| crystal | symmetry | case | observed | method | remark | result |
|---|---|---|---|---|---|---|
| Ba2Au3 | Cmcm | - | - | PET-OMAD-S (machine-learned potential) | - | G$_{VRH}$ 14.31 GPa; E$_{VRH}$ 38.26 GPa; isotropic Poisson ratio (VRH) 0.337; longitudinal sound speed in the polycrystalline material 2.440 km s⁻¹; polycrystalline transverse sound velocity 1.210 km s⁻¹; Debye temperature derived from elastic moduli 131.0 K |
| Ti6N | P-31m | C substituting for N, 1 in 4 | - | DFT (r2SCAN) | - | density of states within about 0.4 eV of the Fermi energy 0.833 states/eV per atom |
| Nb$_{2}$MoAl$_{12}$ | Cm | - | - | DFT (PBEsol) | - | heat of formation -0.20 eV/atom |
| NbVCu$_{2}$Ge$_{4}$ | P4mm | - | - | hybrid DFT (HSE06) | - | density of states within about 0.4 eV of the Fermi energy 0.179 states/eV per atom |
| Sr$_{5}$AgZn$_{4}$ | P4/mmm | (110) surface, 5.4 Å film | - | DFT (r2SCAN) | - | E$_{surf}$ 0.52 J/m2 |
| La$_{4}$PoTe$_{3}$ | Pm-3m | - | - | DFT (r2SCAN) | - | V/N 34.9 Å³/atom |
| Ti$_{3}$Ru | Cmcm | (010) surface, 8.8 Å film | - | DFT (PBEsol) | - | E$_{surf}$ 2.14 J/m2 |
| dinickel silicide | Pmmn | (010) surface, 5.6 Å film | - | PBEsol+DMFT | - | maximum long-time d-shell magnetic moment in the paramagnetic phase 0.164 μ_B; max. instantaneous d moment 0.988 μ_B; ratio of the quasiparticle effective mass to the band mass 1.445 |
| NaBa3RuO6 | R-3c | K substituting for Ba, 1 in 12 | - | DFT (r2SCAN) | not the ground state | total spin magnetic moment of the cell 11 μ_B; maximum local spin moment 1.637 μ_B |
| Rh$_{2}$Pd$_{3}$ | - | (0001)-cut slab, about 11 Å thick ({111} on the underlying cubic axes), with Co for the outermost Rh | - | PBEsol+SOC | - | density of states within about 0.2 eV of the Fermi energy 1.269 states/eV per atom; maximum local spin moment 2.004 μ_B; magnitude of the largest atomic orbital magnetic moment 0.128 μ_B |
| SrLa$_{4}$Te$_{5}$ | I4/mmm | $\mathrm{V_{Te}}^{×}$ center (next to 2 La and 4 Sr), 30-atom cell | - | DFT (PBEsol) | - | density of states within about 0.4 eV of the Fermi energy 0.687 states/eV per atom |
| Ba3InSe4Cl | I4/mcm | neutral Ba vacancy (14-fold site), 36-atom cell | - | DD-PBE0 | - | calculated largest E$_{g}$ near the Fermi energy 2.830 eV; total spin magnetic moment of the cell 2 μ_B; maximum local spin moment 0.192 μ_B |
| BeCd2SeTe2 | Imm2 | - | - | DFT (PBEsol) | - | heat of formation -0.38 eV/atom |
| Y$_{2}$Rh$_{3}$Ge | R-3m | $\mathrm{Si_{Ge}}$ center, 1 in 4 | - | DFT (PBEsol) | - | ΔE$_{sub}$ -0.50 eV |
| VWGeSi3 | P4mm | - | - | MACE-MPA-0 (machine-learned potential) | without LO-TO splitting | highest-frequency Γ mode without LO–TO splitting 407 cm⁻¹ |
| KLaSiS$_{4}$ | P2$_{1}$ | $\mathrm{Ca_{K}}$ center, 1 in 4 | - | DFT (PBEsol) | - | ΔE$_{sub}$ 0.48 eV |
| Ni$_{3}$Fe | P4/nmm | - | Ni3Fe (phase not stated): ordered moment 2.97 μB (for Fe, ordered alloy, order about 0.9 assumed, neutron diffraction) | DFT (r2SCAN) | - | density of states within about 0.4 eV of the Fermi energy 1.002 states/eV per atom; spin polarization near E$_{F}$ -70.66 %; maximum local spin moment 2.884 μ_B |
| MgAu$_{2}$Ga | P6$_{3}$/mmc | (10-10) surface, 3.8 Å film | - | DFT (PBEsol) | doubtful | density of states within about 0.2 eV of the Fermi energy 0.353 states/eV per atom |
| Cd$_{5}$HgS$_{4}$Te$_{2}$ | P1 | $\mathrm{Hg_{Te}}^{×}$ center (next to 3 Cd and 1 Hg), 24-atom cell, from the pure elements | - | DFT (PBEsol) | - | energy of formation 1.71 eV |
| CoPt$_{2}$Ni | Cm | $\mathrm{Au_{Ni}}$ center (site 3 of 3), 1 in 12 | - | BEEF-vdW | - | density of states within about 0.4 eV of the Fermi energy 1.241 states/eV per atom; spin polarization near E$_{F}$ -54.91 %; total spin magnetic moment of the cell 39.59 μ_B; maximum local spin moment 1.953 μ_B |
| Cd$_{7}$ZnS$_{7}$Te | R3m | $\mathrm{V_{S}}^{×}$ center (site 6 of 7), 48-atom cell, from the pure elements | - | PBEsol+D3 | doubtful: it includes the strain energy of another functional's geometry | energy of formation 3.49 eV |
| Mn$_{3}$Co$_{2}$Te$_{6}$ | R-3 | - | - | DFT (r2SCAN) | - | calculated VBM–CBM gap 0.00 eV |
| Ba3TaSn2O9 | P4/mmm | neutral Ta interstitial, 30-atom cell, from the pure elements | - | hybrid DFT (HSE06) | doubtful: it includes the strain energy of another functional's geometry | energy of formation 4.49 eV |
| KCrS2O8 | P-3 | N substituting for O (4-fold site), 1 in 24 | - | r²SCAN+rVV10 | doubtful: the run may have ended in a false, metastable or unconverged electronic or spin state | calculated largest E$_{g}$ near the Fermi energy 2.842 eV |